Simulation summary

r²SCAN+U gives Rb2Tl3PuO6 [C2/m] an unsigned on-site spin magnetic moment (Pu, w/ SOC) of 1.09 μB. r²SCAN+U+rVV10 predicts that CrI2Br [C2/m, No. 12] has an unsigned on-site spin magnetic moment (Cr, w/ SOC) of 3.05 μB and a net spin magnetisation including spin-orbit coupling of 3.02 μB per formula unit. r2SCAN gives Bi2AmO4I [P4/mmm, No. 123] an unsigned on-site spin magnetic moment (Am, w/ SOC) of 5.33 μB. r²SCAN+rVV10 predicts that AgHfCl6 [C2/m, No. 12] has an unsigned on-site spin magnetic moment (Ag, w/ SOC) of 0.36 μB. r2SCAN predicts that Yb2IrGe2 [C2/m, No. 12] has an unsigned on-site spin magnetic moment (Yb, w/ SOC) of 0.20 μB and a net spin magnetisation including spin-orbit coupling of 0.40 μB per formula unit. r2SCAN predicts that MnAu2Zn2 [C2/m, No. 12] has an unsigned on-site spin magnetic moment (Mn, w/ SOC) of 4.12 μB. r2SCAN predicts that Co2HfGe [Fm-3m] has an unsigned on-site spin magnetic moment (Co, w/ SOC) of 1.19 μB and a net spin magnetisation including spin-orbit coupling of 2.00 μB per formula unit. r2SCAN gives Li2TlHgF8 [I-4m2, No. 119] an unsigned on-site spin magnetic moment (Hg, w/ SOC) of 0.33 μB. r2SCAN gives Ti4Au2Zn5 [P2/m, No. 10] an unsigned on-site spin magnetic moment (Ti, w/ SOC) of 0.89 μB. r²SCAN+rVV10 predicts that Rb4BiNp3S8 [R-3m, No. 166] has an unsigned on-site spin magnetic moment (Np, w/ SOC) of 3.52 μB and a net spin magnetisation including spin-orbit coupling of 11.61 μB per formula unit. r2SCAN gives Li2AgIrCl8 [P-1, No. 2] an unsigned on-site spin magnetic moment (Ir, w/ SOC) of 0.00 μB and a net spin magnetisation including spin-orbit coupling of 0.00 μB per formula unit. r²SCAN+U gives MgNiPuO6 [C2/c, No. 15] an unsigned on-site spin magnetic moment (Ni, w/ SOC) of 0.97 μB and an unsigned on-site spin magnetic moment (Pu, w/ SOC) of 1.12 μB. r2SCAN predicts that TaFeNiRu [Pmmm, No. 47] has an unsigned on-site spin magnetic moment (Ta, w/ SOC) of 0.26 μB, an unsigned on-site spin magnetic moment (Fe, w/ SOC) of 2.66 μB, an unsigned on-site spin magnetic moment (Ni, w/ SOC) of 0.19 μB, an unsigned on-site spin magnetic moment (Ru, w/ SOC) of 0.31 μB and a net spin magnetisation including spin-orbit coupling of 2.65 μB per formula unit. r2SCAN predicts that Ag2UV2Se6 [C2/m, No. 12] has an unsigned on-site spin magnetic moment (U, w/ SOC) of 1.65 μB, an unsigned on-site spin magnetic moment (V, w/ SOC) of 2.02 μB and a net spin magnetisation including spin-orbit coupling of 5.92 μB per formula unit. r2SCAN gives Chevrel-phase YbMo6S8 an unsigned on-site spin magnetic moment (Yb, w/ SOC) of 0.28 μB and a net spin magnetisation including spin-orbit coupling of 0.61 μB per formula unit. r2SCAN predicts that Eu3ReO6(BO3) [P6_3, No. 173] has an unsigned on-site spin magnetic moment (Eu, w/ SOC) of 6.16 μB and a net spin magnetisation including spin-orbit coupling of 18.92 μB per formula unit.